r2SCAN on r2SCAN+rVV10 geometries run on clean TiN(100) surface, In atom (bonded to 3 C, and to N of the surface) of intact adsorbed InMe3, surface coverage 0.86 nm⁻² finished: Bader charge on In in the ground state = 1.21 e
DD-PBE0 + transition-state theory with r2SCAN prefactors run on interstitial H in amorphous In-Ga-Zn oxide (In:Ga:Zn = 2:1:2), 161-atom sample no. 7 (remark: a learned potential made the glass; the activation energy is too high, to judge by measurements) finished: activation energy for defect diffusion (charge +1, 100–400 °C) = 1.40 eV, log10 of the Arrhenius prefactor of the diffusivity in cm²/s for charge +1 between 100 and 400 °C = -0.7
HSE06 on r2SCAN geometries run on a-In–Ga–Zn–O with cation ratio In:Ga:Zn = 1:1:2, O atom (bonded to 2 In and 2 Zn; 3.44 Å from the defect) at an O vacancy holding one H (charge -1; as H on metal; the missing O was bonded to 2 In and 2 Zn; nearest metals In at 1.7 Å, Zn at 1.9 Å, Zn at 2.0 Å, Zn at 2.6 Å and Zn at 3.3 Å) (remark: such values missed their lab check; a learned potential made the glass; it may ionize in a larger cell; metals trap two of the electrons, and in HSE06 such forms are almost never as stable as charge +1; includes a lasting rearrangement of the glass) finished: C_Q (e²qQ/h) of ¹⁷O = 3.09 MHz
rev-vdW-DF2 run on clean Si0.5Ge0.5(001)-2×1, band of the Si-Si stretch of SiH3 bonded to Si (mixed with the motion of the slab's own bonds; one mode per cell) at the reacting site after the step SiH4(g) → SiH3* + H* (at the two atoms of one dimer (bare Si and bare Si)), cell covering 2.5 square nanometres (remark: the product may have lower forms) finished: ν̃_harm = 450 cm-1
ωB97M-V/SMD//B3LYP-D4 run on fourth transition state in the aqueous cleavage of the Si-O bond of SiF3-OSi(OH)3 (a cluster model of SiO2) by F⁻, 3 further explicit waters, etchant at 1 mol/L, associative path; at this point: Si-O breaks finished: Wiberg bond index of the Si–O bond to the leaving group = 0.12, intrinsic atomic orbital (IAO) charge on the Si center = 2.02 e, IAO partial charge of the leaving oxygen atom = -0.90 e
LDA run on perovskite CaTiO3, (001) film clamped to the lattice of SrMoO3, space group Pmn21, pseudocubic axes a ≤ b (remark: not checked against measurements; the cell is polar, so this may be a frozen ferroelectric's response) finished: polarization estimated from nominal ionic charges = 28.4 μC cm⁻²
ωB97X-D3(BJ) run on gaseous NCl2Br⁻, doublet, much stretched, anion of: bromodichloroamine finished: harmonic wavenumber of normal mode 1 of 6 in order of increasing frequency = 82 cm-1, harmonic wavenumber of normal mode 2 of 6 in order of increasing frequency = 84 cm-1, harmonic wavenumber of normal mode 3 of 6 in order of increasing frequency = 180 cm-1, harmonic wavenumber of normal mode 4 of 6 in order of increasing frequency = 323 cm-1, harmonic wavenumber of normal mode 5 of 6 in order of increasing frequency = 649 cm-1, harmonic wavenumber of normal mode 6 of 6 in order of increasing frequency = 705 cm-1
PBEsol on r2SCAN+rVV10 geometries run on freestanding HfO₂ membrane with (111) faces and 5 cation layers, derived from the polar oIII polymorph (Pca2_1), c as the polar axis, uptake of 4 H₂O per surface in a 45 Å² cell (remark: not checked against measurements) finished: ΔE_bulk of the parent phase relative to the m-phase (P21/c) = 60.0 meV per cation